First-principles data

According to harmonic transition-state theory on RPBE//rev-vdW-DF2, the bond-breaking step that turns adsorbed CH2CHC into adsorbed CHCHC plus hydrogen adatom on N/Ti-terminated TiN(100) has a log10(k1/s⁻¹), forward step, T = 200 °C of -0.1, a log10(k1/s⁻¹), forward step, T = 300 °C of 2.1, a log10(k1/s⁻¹), forward step, T = 400 °C of 3.8 and a log10 of the site-normalized backward rate constant in s⁻¹ at unit coverages, 300 °C of 9.3. According to r2SCAN ΔSCF on HSE06 geometries, an O atom (bonded to 1 C at 1.45 Å and 1 Si at 1.62 Å with an angle of 126°; 0.6 Å into the amorphous SiO2 from the interface at the C face (000-1) of 4H-SiC) in a stack of SiO2 on the polar faces of 4H-SiC (remark: atoms' shifts narrowly missed their lab check; one small model of the interface) has an O 1s core-electron binding energy shift (ΔCEBE), with the a-SiO2 interior average set to zero of -0.39 eV. According to RPBE ΔSCF on r2SCAN+rVV10 geometries, a surface Si atom (bonded to 4 Ni and Si, and to F and Mo of the adsorbate; 0.1 Å above the adsorbate-free surface's top heavy atom) beside reacted MoF6 (split into F4Mo (on Ni and Si) and 2 × F (on Si)) on bare NiSi(010), in the setting Pnma, whose b is the shortest axis (coverage 0.89 per nm²) (remark: its lab check passed, but had no case like this; the thin slab distorts; the surface is metastable, as it has a lower form; other products may be lower) has a Si 2p3/2 core-level binding energy (CLBE, Fermi-level reference, aligned to one measured peak) of 99.99 eV and a ΔBE(Si 2p3/2) vs. the substrate peak of 0.31 eV. At the RPA@PBEsol//r2SCAN+rVV10 level, HfCl4/Cu(100), clean surface (coverage 0.99 per nm², intact) (remark: not checked against measurements) shows an adsorption energy E_ads (negative = exothermic) of -1.15 eV. According to harmonic transition-state theory on r2SCAN+rVV10//rev-vdW-DF2, the reaction Ti(CH3CH(CH3)O)2* → Ti(CH3CH(CH3)O)(CH3C(CH3)O)* + H* on Al-terminated Al3Ti(110) (remark: the same calculation in rev-vdW-DF2 missed its lab check on barriers; may include the slab's own magnetism; the barrier may be too low, as DFT didn't follow the whole path) has a log10(k1/s⁻¹), forward step, T = 200 °C of 2.5, a log10(k1/s⁻¹), forward step, T = 300 °C of 4.1 and a log10(k1/s⁻¹), forward step, T = 400 °C of 5.3. According to TASK on r2SCAN geometries, Sn-doped SiGe (F-43m, 6.25% of Si sites substituted, 1.5×10²¹ cm⁻³) (ordered alloy, periodic array of neutral dopants, at the undoped r2SCAN lattice, no spin-orbit coupling) (remark: not checked against measurements) has a doped-to-undoped conduction band velocity ratio at the filling level for one electron per dopant, corrected for supercell band folding of 1.01, a spectral weight of the unfolded conduction band at the level corresponding to one electron per dopant of 97 %, a Sn contribution to the conduction band at the energy reached by filling it with one electron per dopant of 3.7 % and a pre-doping CB weight on the replaced atom at EF for 1 e⁻ per dopant of 3.0 %. At the RPBE//rev-vdW-DF2 level, the reaction Ru(CO)2* → Ru(CO)* + CO* on Ru(0001) precovered with 11.8 O per nm² (1.02 nm² cell) (remark: this method puts whole depositions too far uphill) shows an energy of reaction with all species adsorbed separately of -0.21 eV. According to RPA+rSE@PBEsol//r2SCAN+rVV10, CH4 adsorbed on a free monolayer of MoS2 (coverage 0.72 per nm², intact) (remark: not checked against measurements) has an adsorption energy E_ads (negative = exothermic) of -0.11 eV. According to PBEsol ΔSCF on r2SCAN+rVV10 geometries, an F atom (in F5W; bonded to W; F-W 1.84 Å) of reacted WF6 (split into F5W (on Hf and O) and F (on Hf)) on clean monoclinic HfO2(-111) surface (coverage 0.76 per nm²) (remark: not checked against measurements; other products may be lower) has a F 1s core-level shift with respect to W-bound F in gaseous WF6 of -3.28 eV. At the PBEsol on r2SCAN geometries level, Al on W's site (in the electrode's outer plane; nearest its centre are Al at 0.0 Å, O at 1.9 Å and W at 2.7 Å) in a stack of monoclinic-phase HfO2(010) capacitor with W(110) electrodes and 5.6 excess O atoms per nm² (remark: atoms' shifts narrowly missed their lab check; one small model of the interface) shows an O 1s ΔBE due to the defect (initial state, single atom, r = 1.9 Å from the defect centre) of -0.09 eV, a change in W 4f binding energy on introducing the defect (initial-state model, single atom, lower in value of 2 kinds of site 2.7 Å from the defect centre) of -0.21 eV, a change in W 4f binding energy on introducing the defect (initial-state model, single atom, higher in value of 2 kinds of site 2.7 Å from the defect centre) of -0.02 eV, a change in W 4f binding energy on introducing the defect (initial-state model, single atom, lower in value of 2 kinds of site 2.8 Å from the defect centre) of -0.20 eV, an initial-state ΔBE(W 4f) due to the defect (avg. of 2 atoms, higher ΔBE of 2 site types 2.8 Å from defect center) of -0.01 eV and a W 4f ΔBE due to the defect (initial state, single atom, r = 2.9 Å from the defect centre) of -0.09 eV. At the r2SCAN-D4//ωB97X-D3(BJ) level, gaseous MoClBr2 (name: dibromochloromolybdenum) (remark: not checked against measurements) shows an ionisation energy (vertical) of 8.64 eV, an IE_ad of 8.54 eV, an EA_vert of 1.83 eV, an EA_adiab of 2.45 eV and a vertical detachment energy of the anion of 2.97 eV. According to r2SCAN with HSE06 band edges, Si on Ga's site in CuAu-ordered GaAlAs2 [P-4m2] (an ordered alloy, with the pure elements as reservoirs) (remark: not checked against measurements) has a defect formation energy with EF halfway between the VBM and CBM of 1.04 eV and a favored charge state for the Fermi level at the gap center of 1 e. According to r2SCAN+rVV10, the removal of one surface atom as WH(g) on tungsten (110) surface, bare before adsorption, with 28.3 × 10¹⁴ H atoms/cm² adsorbed (0.85 nm² cell) (remark: not checked against measurements; an upper bound) has a ΔE_removal at the most favorable site found, with any ligands drawn from the surface of 8.10 eV. At the rev-vdW-DF2 level, an ordered monolayer of the phosphonic acid C8H19O3P (R-PO(OH)2 → RPO3H* + ½ H2, R = octyl) on bare Ir(111) substrate (5.24 molecules per nm², 1 per cell) (remark: not checked against measurements; a thicker slab probably binds a little more strongly) shows a ΔE_rxn per molecule (vs uncoated surface + gas, negative if favourable) of -1.80 eV and an area-normalised energy of reaction between the uncoated substrate and the vapour (negative when exothermic) of -9.4 eV/nm². According to scalar-relativistic r2SCAN, the Fe–Sr pair (neutral atoms, isolated) (lowest electronic state found) has an energy gap between the two lowest electronic configurations found at 2.4 Å of 0.28 eV. At the r2SCAN-D4//ωB97X-D3(BJ) level, the gas-phase protolysis SiH3N(CH3)2 + HI → SiH3I + HN(CH3)2 shows an enthalpy of reaction at 298 K of -30.3 kJ mol⁻¹. At the ωB97M-V/C-PCM//B3LYP-D4 level, the aqueous reaction with reactants H2O and SiF3(SiH2OH) and products SiHF3 and SiH2(OH)2 (undissociated molecules at 1 mol/L in pure water, no explicit solvent) (remark: checked against only a few measurements) shows a ΔrG(25 °C) of -132.9 kJ mol⁻¹. According to r2SCAN on HSE06 geometries, an interstitial cobalt atom next to a substitutional aluminum impurity in diamond cubic Si (charge 0, spin 1, about C3v symmetry, nucleus: Al with 4 Si at 2.38 to 2.47 Å and 1 Co at 2.42 Å, part of the defect, 2.42 Å from the atom with the most spin) (remark: the isotropic part lacks core polarization) has a ²⁷Al isotropic hyperfine coupling constant of 9.46 MHz and a b(²⁷Al) = (A∥ − A_iso)/2 of -2.30 MHz. At the HSE06-D3(BJ)//r2SCAN+rVV10 level, a full inhibitor layer of (dimethylamino)trimethylsilane (bound by SiMe3(NMe2) + H* → SiC3H9* + C2H7N) on native oxide of molybdenum, modeled as amorphous MoO3 with 4.1 OH per nm² (1.46 nm² cell, 2.7 molecules per nm²) (remark: r2SCAN+rVV10 missed its lab check on layers' densities and losses; one patch of a glass that a learned potential made) shows a total reaction energy of the layer divided by its number of molecules of -0.92 eV and a reaction energy for re-adsorption of the most weakly bound molecule of -0.60 eV. At the PBE0-D3(BJ) level, the gas-phase reaction Ge(NEt2)4 → Ge(NHEt)(NEt2)3 + C2H4 shows a transition-state imaginary wavenumber (magnitude) of 919 1/cm, a length of the C-H bond being cleaved at the first-order saddle point of 1.732 Å, a length of the N-C bond being cleaved at the first-order saddle point of 1.556 Å and a forming N-H bond length in the transition state of 1.137 Å. At the r2SCAN level, Mo [Im-3m, no. 229] (remark: not checked against measurements) shows an area-normalised bulk conductance in the ballistic limit ([100] direction, 300 K) of 1.23 ×10¹⁵ S/m². At the r2SCAN with half a core hole level, an O atom (neighbours Zn at 1.89 Å (which has 4 O), Zn at 1.98 Å (4 O), In at 2.04 Å (6 O), In at 2.15 Å (6 O)) in a-InZnO (In:Zn = 1:1) (defect-free, quenched sample 4, 1 eV broadening, energy scale calibrated to ZnO's measured peak) (remark: such values missed their lab check; a learned potential made the glass) shows an O K-edge absorption onset at a cross section of 0.25 Mb of 532.22 eV, a centre of gravity of the oxygen K-edge X-ray absorption spectrum over 528–548 eV of 538.90 eV, an O K-edge XANES peak energy (peak 1 of 2) of 534.1 eV and an E_peak (O K-edge XAS, 2nd of 2 peaks) of 537.4 eV. At the LAK on r2SCAN geometries level, an O atom (bonded to 3 In and 1 Zn; 1.91 Å from the defect) at interstitial H (charge -1; as a hydroxyl; nearest metals In at 2.3 Å, In at 2.4 Å, In at 2.4 Å, In at 2.8 Å and In at 2.9 Å) in amorphous In-Ga-Zn oxide (In:Ga:Zn = 3:1:2) (remark: such values missed their lab check; a learned potential made the glass; it may ionize in a larger cell; metals trap two of the electrons, and in HSE06 such forms are almost never as stable as charge +1) shows a ¹⁷O C_Q of 2.78 MHz. According to transition-state theory with Eckart tunneling on PBE0-D3(BJ)//ωB97X-D3(BJ), the gas-phase reaction WF6 + Si(NH2)(OSiH3)3 → W(NHSi(OSiH3)3)F5 + HF (second reactant: a molecular model of an amino group on oxide; surface modeled: silicon oxynitride) (remark: not checked against measurements) has a log10 of the high-pressure-limit rate constant (cm³ molecule⁻¹ s⁻¹) at 100 °C of -28.8, a log10 of the high-pressure-limit rate constant (cm³ molecule⁻¹ s⁻¹) at 200 °C of -26.2, a log10 of the high-pressure-limit rate constant (cm³ molecule⁻¹ s⁻¹) at 300 °C of -24.5 and a log10 of the high-pressure-limit rate constant (cm³ molecule⁻¹ s⁻¹) at 400 °C of -23.3.